Calculated properties

Zr2LaKO6 in I-42m, (001) in-plane biaxial strain of -1.2%; r2SCAN; out-of-plane strain ε⊥ for the (001) orientation 0.830 %
Cu3YBa2O8 in P4/mmm, (001) in-plane biaxial strain of +1%; r2SCAN; out-of-plane strain ε⊥ for the (001) orientation -0.697 %
Pd2CaP2 in I4/mmm, (001) in-plane biaxial strain of +2%; PBEsol; out-of-plane strain ε⊥ for the (001) orientation -1.836 %
TiHfCaBaO6 in I-4, (001) in-plane biaxial strain of -3%; LDA; out-of-plane strain ε⊥ for the (001) orientation 2.214 %
cadmium indium selenide (CdIn2Se4) in I-42m, (001) in-plane biaxial strain of -1.2%; PBEsol; out-of-plane strain ε⊥ for the (001) orientation 1.351 %
CoSbO3 in P4mm, (001) in-plane biaxial strain of -1.6%; rev-vdW-DF2; out-of-plane strain ε⊥ for the (001) orientation 1.323 %
tetragonal copper cadmium germanium selenide, (001) in-plane biaxial strain of -2.4%; r2SCAN; out-of-plane strain ε⊥ for the (001) orientation 3.195 %
AlInGa6N8 in P-42m, (001) in-plane biaxial strain of +0.5%; PBEsol; out-of-plane strain ε⊥ for the (001) orientation -0.564 %
Ba4BiSb in I4mm, -2% biaxial strain in the (001) plane; r2SCAN; out-of-plane strain ε⊥ for the (001) orientation 0.949 %
Al2NiRu in P4/mmm, (001) in-plane biaxial strain of +1.6%; PBE; out-of-plane strain ε⊥ for the (001) orientation -1.115 %
LuOI in P4/nmm, -1% biaxial strain in the (001) plane; PBE+D3(BJ); out-of-plane strain ε⊥ for the (001) orientation 0.697 %
chalcopyrite CuGaSe2 in I-42d, +1.5% biaxial strain in the (001) plane; PBE; out-of-plane strain ε⊥ for the (001) orientation -1.700 %